{"compound": "isolated Co⁰–Ir⁰ atom pair", "system": "lowest-energy state found, ratio of the interatomic potential to the unscreened nuclear repulsion", "method": "scalar-relativistic r²SCAN", "remark": "not checked against measurements", "screening function (0.35 Å apart)": 0.0868, "screening function (0.4 Å apart)": 0.0670, "screening function (0.45 Å apart)": 0.0527, "screening function (0.5 Å apart)": 0.0421, "screening function (0.6 Å apart)": 0.0270, "screening function (0.7 Å apart)": 0.0170}
{"compound": "180° domain boundary on (10-10) in wurtzite LiI", "system": "IDB* boundary on {10-10}, -3% equibiaxial strain ⊥ c", "method": "LDA on r²SCAN+rVV10 geometries", "remark": "not checked against measurements", "wall energy [mJ/m²]": 38.1, "barrier for the whole wall to move one step [mJ/m²]": 96.7}